When LaAu₄In₃ in No. 123 is calculated with r²SCAN+rVV10 (remark: doubtful: it includes the strain energy of another functional's geometry), the formation energy is -0.41 eV atom⁻¹.
When Hf₄InC₂As in No. 187 is calculated with DFT-PBEsol, the formation energy is -0.92 eV atom⁻¹.
When Ba₂SrCdTe₄ in No. 74 (Imma atomic arrangement with 46% mixed pairs) is calculated with DFT (r2SCAN), the formation energy is -1.60 eV atom⁻¹.
When Hg₅CdS₃Se₃ in No. 156 is calculated with hybrid DFT (HSE06) (remark: doubtful: it includes the strain energy of another functional's geometry), the formation energy is -0.33 eV atom⁻¹.
When NbPd₂Al in No. 194 is calculated with DFT (r2SCAN), the formation energy is -0.50 eV atom⁻¹.
We ran DFT (r2SCAN) on SrZn₂Sn₂ in No. 11 and found that its formation energy is -0.40 eV atom⁻¹.
We ran PET-OMAD-S+D3(BJ) (machine-learned potential) on C₁₆H₄I₄N₄ in No. 2 and found that its formation energy is 0.19 eV atom⁻¹.
When MnFe3Te4 in P-42m is calculated with DFT-PBEsol, the formation energy is 0.10 eV atom⁻¹.